Compound  Space group  Case  Theory  Remark  ΔE$_{sub}$ [eV]
tetragonal Zr$_4$CuAs  No. 124  Cu-site Au (Au$_{\mathrm{Cu}}$), 1 of 4 replaced  r2SCAN meta-GGA  -  -0.99
Mn5Si3-type Y$_5$Si$_3$  -  Y-site Ba (Ba$_{\mathrm{Y}}$) (15-fold site), 1 of 20 replaced  HSE06 hybrid DFT  -  1.91
orthorhombic KCdCl$_3$  No. 74  Cd-site Ga (Ga$_{\mathrm{Cd}}$), 1 of 6 replaced  r2SCAN meta-GGA  doubtful: it includes the strain energy of another functional's geometry  1.35
Sn2Ge3  C2  In substituting for Sn (next to 2 Ge and 2 Sn), 1 in 12  HSE06 hybrid DFT  -  0.48
monoclinic LiBaPO$_4$  -  P-site As (As$_{\mathrm{P}}$), 1 of 6 replaced  optB88-vdW  doubtful: it includes the strain energy of another functional's geometry  4.67
cubic ScNi$_4$Ga  No. 216  Ni-site Co (Co$_{\mathrm{Ni}}$), 1 of 16 replaced  r2SCAN meta-GGA  -  0.61
chalcopyrite ZnGeP$_2$  -  Ge-site Ir (Ir$_{\mathrm{Ge}}$), 1 of 8 replaced  vdW-DF-cx  doubtful: it includes the strain energy of another functional's geometry  0.96
monoclinic AlB$_2$P$_2$As  No. 5  P-site Se (Se$_{\mathrm{P}}$) (next to 2 Al and 2 B), 1 of 12 replaced  HSE06 hybrid DFT  -  0.65
tetragonal Ga$_4$GeSb$_2$Te  No. 121  Sb-site P (P$_{\mathrm{Sb}}$), 1 of 10 replaced  DFT (PBEsol)  -  -0.39
NiF2  Cmmm  Cu substituting for Ni, 1 in 8  r2SCAN meta-GGA  -  1.44
α-Zn$_3$P$_2$  No. 137  Zn-site Ru (Ru$_{\mathrm{Zn}}$) (site 3 of 3), 1 of 24 replaced  BEEF-vdW  doubtful: it includes the strain energy of another functional's geometry  1.50
tetragonal Rh$_4$CuZnGa$_2$  No. 123  Ga-site Pb (Pb$_{\mathrm{Ga}}$) (site 2 of 2), 1 of 8 replaced  r2SCAN+SOC  -  1.86
CaPd12Sn3  P4/mmm  Ga substituting for Sn (site 2 of 2), 1 in 6  PET-MAD-S 1.6 (machine-learned potential)  -  0.14
tetragonal YRu$_2$Ga$_2$B  No. 123  Ru-site Pt (Pt$_{\mathrm{Ru}}$), 1 of 8 replaced  BLYP  doubtful: it includes the strain energy of another functional's geometry  0.05
tetragonal MgLa$_2$InN  No. 123  Mg-site Cd (Cd$_{\mathrm{Mg}}$), 1 of 6 replaced  r2SCAN meta-GGA  -  0.54
monoclinic ZrSnS$_3$Se  No. 12  Sn-site Sb (Sb$_{\mathrm{Sn}}$) (next to 4 S and 2 Se), 1 of 4 replaced  r2SCAN meta-GGA  -  0.58
Ti3FeN  Cmcm  S substituting for N, 1 in 6  HSE06 hybrid DFT  -  1.88
trigonal Mg$_2$SiO$_4$  No. 164  Mg-site Ga (Ga$_{\mathrm{Mg}}$) (site 1 of 2), 1 of 12 replaced  DFT (PBEsol)  -  4.38
hexagonal MgLaAg$_2$  No. 194  Ag-site Au (Au$_{\mathrm{Ag}}$), 1 of 16 replaced  DFT (PBEsol)  -  -0.99
In4Al2NP5  Pm  Sn substituting for P (site 4 of 5), 1 in 10  vdW-DF-cx  doubtful: it includes the strain energy of another functional's geometry  1.85
Pt3Ag  I4/mmm  Cd substituting for Ag, 1 in 8  BEEF-vdW  -  -0.81
orthorhombic SrY$_2$O$_4$  No. 63  Sr-site Ba (Ba$_{\mathrm{Sr}}$), 1 of 4 replaced  MACE-MPA-0 (machine-learned potential)  -  0.62
orthorhombic RbCu$_2$VS$_4$  No. 40  Rb-site Tl (Tl$_{\mathrm{Rb}}$), 1 of 4 replaced  PET-OMat-S (machine-learned potential)  -  1.81
tetragonal LaCo$_2$SiP  No. 107  P-site Se (Se$_{\mathrm{P}}$), 1 of 5 replaced  rMS-RPBEl  doubtful: it includes the strain energy of another functional's geometry  0.72